{"formula": "C6Hf2Ta3V", "sg": "C2/m", "case": "(100) slab, 14.1 Å thick film", "xc": "r²SCAN+SOC", "work function [eV]": 3.48}
{"formula": "Cu3Sn", "sg": "P6_3/mmc", "case": "(0001) slab, 6.4 Å thick film", "xc": "LDA", "work function [eV]": 4.92}